First-principles data

Formula; Symmetry; System; Functional; Remark; Result; measured
MgO (magnesium monoxide); -; +0.8% biaxial strain in the (001) plane; GGA-PBEsol; -; average electron effective mass 0.34 mₑ; -
CdZnGe2O6; R3; -; r2SCAN meta-GGA; doubtful: it includes the strain energy of another functional's geometry; formation energy per atom -1.7 eV atom⁻¹; -
HgCd2SeTe2; I-4m2; -; PET-OMAD-S (machine-learned potential); -; V/N 32 Å^3/atom; -
CuPd2Li; Fm-3m; -; PW91+SOC; -; theoretical bandgap 0.0 eV; -
Mo6GaAs; Pm-3; -; rev-vdW-DF2; doubtful: it includes the strain energy of another functional's geometry; formation energy per atom -0.1 eV atom⁻¹; -
GaFeO3; R32; -1.2% biaxial strain in the (11-20) plane; optB88-vdW; not the ground state; theoretical bandgap 0.0 eV; unstrained GaFeO3 (Pna21): band gap 2.7 eV (approximate value, photocatalyst sample)
AlBN2; P3m1; +2.4% uniaxial strain along [0001], other dimensions held; PBE0@PBE; -; theoretical bandgap 5.9 eV; -
CoCl2 (cobaltous chloride); -; 2D sheet, +2% uniaxial strain in its plane, at right angles to a shortest lattice vector; MACE-MPA-0 (machine-learned potential); -; "strain energy per atom 1.709 meV/atom; uniaxial membrane stress (negative in compression) 0.753 N/m"; -